TiN [Fm-3m], in shear on (001) along [100], other stresses relaxed by DFT-r2SCAN => Ti-N bond length (most elongated bond of this type) under a shear strain of 17.5% 2.175 Å, Ti-N bond length (most elongated bond of this type) under a shear strain of 21% 2.209 Å, Ti-N bond length (most elongated bond of this type) under a shear strain of 24.5% 2.252 Å, Ti-N bond length (most elongated bond of this type) under a shear strain of 28% 2.312 Å, Ti-N bond length (most elongated bond of this type) under a shear strain of 31.5% 2.391 Å, Ti-N bond length (most elongated bond of this type) under a shear strain of 35% 2.494 Å